First-principles data

[PBE] InBAsSb (Pmm2) (remark: doubtful): density of states within about 0.2 eV of the Fermi energy = 0.254 states/eV per atom